{"formula": "Ru3Co5", "sg": "Pmm2", "xc": "r²SCAN", "ρ [g cm⁻³]": 10.41, "average nearest-neighbor distance [Å]": 2.475, "unit cell dimension a [Å]": 2.637, "lattice constant b [Å]": 4.126, "lattice constant c [Å]": 8.767, "mean interatomic distance between cobalt and its 12 nearest neighbouring atoms [Å]": 2.541}
{"formula": "Ba4SrCaO6", "sg": "C2/m", "xc": "r²SCAN", "ρ [g cm⁻³]": 5.539, "average nearest-neighbor distance [Å]": 2.585, "unit cell dimension a [Å]": 6.556, "lattice constant b [Å]": 11.49, "lattice constant c [Å]": 6.549, "angle β between the conventional lattice vectors a and c [degrees]": 110.0}